Calculated properties

| crystal | symmetry | case | theory | c lattice constant [Å] | density [g cm⁻³] | average distance from each atom to its closest neighbor [Å] | shortest center-to-vertex distance in the Mo coordination polyhedron [Å] | longest Mo–neighbour distance in the first coordination sphere [Å] | avg. transverse strain ε_T [%] | experiment |
|---|---|---|---|---|---|---|---|---|---|---|
| MoN | P63/mmc | -0.8% uniaxial strain along [11-20] | DFT (PBEsol) | 11.32 | 9.330 | 2.143 | 2.128 | 2.192 | 0.193 | unstrained MoN (hexagonal): density 9.18 g/cm³ (theoretical density) |